Calculated properties

## the reaction CHNH* → HCN* + H* on Co/Si-terminated CoSi2(110)
RPBE//rev-vdW-DF2 results
remark: not checked against measurements
ΔE_r (each adsorbed species calculated separately): 0.73 eV

## decomposition of adsorbed CHCHCHCHC to adsorbed CHCHCHC and adsorbed CH on Al/Ir-terminated IrAl(110)
rev-vdW-DF2 results
remark: not checked against measurements
ΔE_r (each adsorbed species calculated separately): 0.30 eV

## clean molybdenum (110) surface, reaction C4H9S* → C4H9* + S* at a full inhibitor layer of butanethiol (bound by BuSH → C4H9S* + ½ H2; 5.9 per nm²), cell footprint 1.54 nm²
optB88-vdW//r2SCAN+rVV10 results
remark: r2SCAN+rVV10 missed its lab check on layers' densities and losses; the products may lie far above their lowest places
ΔE_rxn (adsorbed products): 0.06 eV

## surface reaction Ti(CH3)Cl3* + AlI2* → Ti(CH3)Cl2* + AlClI2* on the Al-terminated γ-TiAl(110) surface
RPBE//rev-vdW-DF2 results
remark: this method puts whole depositions too far uphill; may include the slab's own magnetism
ΔE_r (each adsorbed species calculated separately): 0.30 eV

## AlF2* → AlF* + F* on the Al-terminated Al3Ta(110) surface
rev-vdW-DF2 results
remark: this method puts whole depositions too far uphill
ΔE_r (each adsorbed species calculated separately): 0.71 eV

## CH2C(CH2)N(a) → CH2CN(a) + CH2(a) on the copper (111) surface
r2SCAN+rVV10//rev-vdW-DF2 results
remark: not checked against measurements
ΔE_r (each adsorbed species calculated separately): 0.82 eV

## hydrogen-terminated 4H-SiC(0001) surface with one H bonded to each topmost Si, reaction Si-H* + MoOCl4 → Si-MoOCl3* + HCl, cell footprint 0.98 nm²
r2SCAN+rVV10 results
remark: not checked against measurements; a structure isn't fully relaxed; on the hexagonally stacked one of this polytype's two terraces; the product isn't quite the equation's
ΔE_rxn (separated reactants → adsorbed products): 1.71 eV

## the reaction Co(CH2CHCH2)(CO)* → Co(CH2CHCH2)* + CO* on Al/Co-terminated CoAl(110)
r2SCAN+rVV10//rev-vdW-DF2 results
remark: this method puts whole depositions too far uphill; the energy of spin polarization is rev-vdW-DF2's; the program warned about an electronic state; the slab's lower magnetic state isn't used
ΔE_r (each adsorbed species calculated separately): -0.17 eV

## reaction Ru(PhEt)(chd)* → Ru(cyclo[CH2CHCHCHCHCH])(PhEt)* + H* on Ru(10-15), PhEt: ethylbenzene, chd: 1,3-cyclohexadiene
r2SCAN+rVV10//rev-vdW-DF2 results
remark: this method puts whole depositions too far uphill; a bond is so stretched that an adsorbate may be little more than its pieces
ΔE_r (each adsorbed species calculated separately): -0.52 eV

## bare W(110), reaction Hf(NMe2)4 → Hf(NMe2)3* + NMe2* (Hf(NMe2)4 = tetrakis(dimethylamido)hafnium) at a full inhibitor layer of iodoethane (bound by EtI → C2H4* + I* + ½ H2; 2.7 per nm²), less one molecule per cell,, 1.48 nm² cell
r2SCAN+rVV10 results
remark: not checked against measurements; the inhibitors move aside, over an unknown barrier; the reference layer relaxed to a lower form
ΔE_rxn (separated reactants → adsorbed products): -0.59 eV

## SiHI2* -> SiI2* + H* on PtSi(011) with Si termination, in the b < a < c setting
optB88-vdW//rev-vdW-DF2 results
remark: not checked against measurements
ΔE_r (each adsorbed species calculated separately): -0.36 eV

## Cu2O(100) surface bearing 5.6 bridging OH groups per nm², representing the native oxide of copper, reaction OH* + EtOH → OEt* + H2O (EtOH = ethanol), cell footprint 1.43 nm²
r2SCAN+rVV10 results
remark: not checked against measurements
ΔE_rxn (separated reactants → adsorbed products): -0.70 eV
E(separated products) − E(separated reactants): -0.18 eV
desorption energy of the gaseous by-product: 0.53 eV

## disordered RuO2 layer on Ru(0001), with 3.8 OH per nm² (a model of ruthenium's native oxide), reaction OH* + BuSH → SBu* + H2O (BuSH = butanethiol), cell footprint 1.57 nm²
r2SCAN+rVV10 results
remark: not checked against measurements; one patch of a glass that a learned potential made; other bonds change too
E(separated products) − E(separated reactants): -1.05 eV
desorption energy of the gaseous by-product: 1.09 eV

## reaction Mo(NH2)Cp2* → MoCp2(NH)* + H* on Mo/N-terminated β-Mo2N(001)
r2SCAN+rVV10//rev-vdW-DF2 results
remark: this method puts whole depositions too far uphill; the program warned about an electronic state
ΔE_r (each adsorbed species calculated separately): -0.07 eV

## a-SiO2 (4.1 OH/nm²), reaction [C4H12NSi]* + Mo(cht)(CO)3 → [C4H12NSi]Mo(cht)(CO)2* + CO (Mo(cht)(CO)3 = tricarbonyl(cycloheptatriene)molybdenum) at a full inhibitor layer of bis(dimethylamino)dimethylsilane (bound by SiMe2(NMe2)2 + H* → SiC4H12N* + C2H7N; 2.1 per nm²), less one molecule per cell,, cell footprint 1.45 nm²
r2SCAN+rVV10 results
remark: not checked against measurements; one patch of a glass that a learned potential made; the reference layer relaxed to a lower form; the slab has a lower form
ΔE_rxn (separated reactants → adsorbed products): 0.67 eV
E(separated products) − E(separated reactants): 0.87 eV

## the reaction CHNH2* → CNH2* + H* on Al/Rh-terminated RhAl(110)
rev-vdW-DF2 results
remark: not checked against measurements
ΔE_r (each adsorbed species calculated separately): -0.22 eV

## otherwise clean Si(001)-2×1 at ε∥ = −1.5%, reaction BH2* → BH* + H* (decomposition of an adsorbed fragment; the group's H moves to a surface Si atom that is three or more bonds from its site, and its B atom bonds to a surface Si atom that is two bonds from its site) at the two atoms of one dimer (Si-BH2 and Si-H), cell cross-section 2.29 nm² parallel to the surface
RPBE//r2SCAN+rVV10 results
remark: not checked against measurements; a state with two lone dangling bonds may have a lower, spin-polarized form; the initial surface has a lower form; the surface rearranged as it relaxed
ΔE_rxn: -0.46 eV

## a-Al2O3 (7.2 OH/nm²), reaction benzaldehyde → benzaldehyde* (bound by its C and its O), cell footprint 1.11 nm²
HSE06-D3(BJ)//r2SCAN+rVV10 results
remark: not checked against measurements; one patch of a glass that a learned potential made; the product is barely a minimum; the slab has a lower form
ΔE_rxn (separated reactants → adsorbed products): -0.38 eV

## SiBrI3* → SiBrI2* + I* on the Si-terminated C54-TiSi2(111) surface
optB88-vdW//rev-vdW-DF2 results
remark: not checked against measurements
ΔE_r (each adsorbed species calculated separately): -1.19 eV

## the reaction SiH3Cl* → SiH3* + Cl* on Ni/Si-terminated NiSi(111) precovered with 2.6 Si per nm², 1.16 nm² cell
optB88-vdW//rev-vdW-DF2 results
remark: not checked against measurements
ΔE_r (each adsorbed species calculated separately): -0.74 eV

## reaction of adsorbed TiHBr3 with adsorbed H to form adsorbed TiBr3 and adsorbed H2 on the Al-terminated (110) facet of Al3Ti
optB88-vdW//rev-vdW-DF2 results
remark: this method puts whole depositions too far uphill; the program warned about an electronic state
ΔE_r (each adsorbed species calculated separately): 0.58 eV

## the reaction AlF* + H* → Al* + HF* on Al-terminated RuAl(100)
optB88-vdW//rev-vdW-DF2 results
remark: this method puts whole depositions too far uphill
ΔE_r (each adsorbed species calculated separately): 2.11 eV

## cyclo[CH(SiH2)CHCHCHCH]* → Cp(ads) + SiH2* on the Co/Si-terminated (100) surface of CoSi
r2SCAN+rVV10//rev-vdW-DF2 results
remark: not checked against measurements; the slab's lower magnetic state isn't used
ΔE_r (each adsorbed species calculated separately): 0.43 eV

## a-HfO2 (6.7 OH/nm²), reaction MoO2Br2 → MoO2Br* + Br*, cell footprint 1.19 nm²
rev-vdW-DF2//r2SCAN+rVV10 results
remark: not checked against measurements; one patch of a glass that a learned potential made; other bonds change too
ΔE_rxn (separated reactants → adsorbed products): -1.37 eV